First-principles data

| compound | symmetry | case | functional | remark | result |
|---|---|---|---|---|---|
| Ta₂MoGe₂Si₄ | C2 | - | HSE06 hybrid DFT | doubtful: it includes the strain energy of another functional's geometry | formation energy per atom -0.39 eV/atom |
| Ta₂Nb₅ | R3̄m | (0001)-oriented surface, d_slab = 13.3 Å | DFT (PBEsol) | - | D(E) averaged from about 0.2 eV below to about 0.2 eV above EF 1.213 states/eV per atom |